We ran r2SCAN on a neutral missing selenium atom (v<sub>Se</sub>) in HfLu<sub>2</sub>CaSe<sub>6</sub> in C2 and found that its M<sub>tot</sub>(with vacancy) − M<sub>tot</sub>(pristine) is 0.00 μ_B. When a neutral missing gallium atom (Va<sub>Ga</sub>) in V<sub>3</sub>Ga<sub>2</sub>Sr<sub>3</sub>O<sub>12</sub> in Ia-3d is calculated with r2SCAN, the M<sub>tot</sub>(with vacancy) − M<sub>tot</sub>(pristine) is -3 μ_B.